Simulation summary

According to r2SCAN+rVV10, TiOF2 (P4mm) has a net magnetic moment μ of 0.0 μB per atom.

According to r2SCAN+rVV10, Ca3HgO4 (C2/m) has a net magnetic moment μ of 0.0 μB per atom.